Simulation summary

[HSE06+D3] rhombohedral Bi2MgS4 (#166): formation energy = -0.74 eV per atom
[r²SCAN] (111) orthorhombic MgPtIn surface (#62): γ_surf = 1.01 J m-2